Simulation summary

r²SCAN+rVV10 gives CaLiBr3 (P2_1/m, #11) an EFG tensor eigenvalue Vzz for Li of 0.055 ×10²¹ V/m², an EFG asymmetry parameter η at the Li site of 0.98, a magnitude of the Li quadrupole coupling constant of 0.053 MHz, a highest Li NQR frequency of 0.030 MHz, an EFG tensor eigenvalue Vzz for Ca of 0.73 ×10²¹ V/m² and an EFG asymmetry parameter η at the Ca site of 0.54.

r2SCAN meta-GGA gives Sc5Au2Ga2 (Cmce) an interband imaginary permittivity ε″ at 0.5 eV of 63, an interband imaginary permittivity ε″ at 0.75 eV of 63, an interband imaginary permittivity ε″ at 1 eV of 48, an interband imaginary permittivity ε″ at 1.25 eV of 32, an interband imaginary permittivity ε″ at 1.5 eV of 20 and an interband imaginary permittivity ε″ at 2 eV of 12.